DFT results

crystal	space group	system	theory	remark	result	experimental value
tetragonal Al5Ni2IrRu2	P4mm	-	PET-OMat-S (machine-learned potential)	-	mean atomic volume 13.0 Å³/atom	-
monoclinic GaAl2InSe6	Cm	atomically thin sheet, 2 monolayers	HSE06@PBE	-	theoretical direct band gap 1.222 eV	-
A15 Nb3Si	Pm-3n	neutral Nb vacancy (V_{Nb}), 32-atom supercell, Nb-rich conditions	PBE	-	E_form 1.96 eV	-
antiferrodistortive TiSrO3	-	-	MACE-MPA-0+D3(BJ) (machine-learned potential)	-	formation energy -3.39 eV atom⁻¹	TiSrO3 (perovskite, Pm-3m): formation enthalpy -397 kcal/mol (298 K)
tetragonal Al3PAs2	I-4m2	(100) facet, slab thickness = 6.0 Å	revPBE	-	electron affinity (EA) 4.93 eV	-
α-SrSi2	-	As substituting for Si (As_{Si}), substituted fraction x = 1/16	LDA	doubtful: it includes the strain energy of another functional's geometry	ΔE_sub -0.09 eV	-
rhombohedral TaZrSi2	R-3m	-	r2SCAN	-	unit cell dimension a 3.721 Å; cell length c 18.22 Å	-
monoclinic ordered W0.25Mo0.75O3	Cm	-	rev-vdW-DF2	-	formation energy -2.12 eV atom⁻¹	-
tetragonal AlGaAg2Se4	I-4	Hg substituting for Ga (Hg_{Ga}), substituted fraction x = 1/4	PBEsol	-	unit cell dimension a 5.900 Å; cell length c 11.31 Å; mean distance between the dopant and its 4 nearest neighbours 2.629 Å; volume change per atom 1.301 %	-
AlB2-type NbB2	-	(10-11) facet, slab thickness = 4.2 Å	PBEsol	-	theoretical band gap 0.00 eV	bulk NbB2 (AlB2 type, P6/mmm): band gap 0 eV (a metal, no gap)
Na8SnGeO6	P1	-	PBE0@PBE	-	theoretical band gap 3.35 eV	-
monoclinic ordered Ge0.5Si0.5O2	P2_1	(001) facet, slab thickness = 21.1 Å	PBEsol	-	mean NN distance 1.666 Å; extent of the slab's atomic coordinates along the surface normal 20.67 Å; min. internuclear distance 1.630 Å	-
baddeleyite-type TaNO	-	(010) facet, slab thickness = 5.1 Å	PBE	-	surface formation energy 2.88 J/m²	-
1H-AlCaSi	-	(11-20) facet, slab thickness = 4.2 Å	PBEsol	-	DOS within ~0.2 eV of E_F 1.051 states/eV per atom	-
triclinic Hg5Zn4S3Te6	P1	-	r2SCAN	-	crystallographic density D_x 6.744 g/cm^3; mean NN distance 2.561 Å; unit cell dimension a 7.526 Å; unit-cell parameter b 7.528 Å; cell length c 10.64 Å; average nearest-neighbor distance around Hg (CN = 4) 2.746 Å	-
trigonal HfGeTi2O8	P3	N substituting for O (N_{O}) (next to 1 Hf and 1 Ti), N doping level: 12.5%	HSE06	-	net spin magnetic moment per cell 1 μB; maximum local spin moment 0.609 μB	-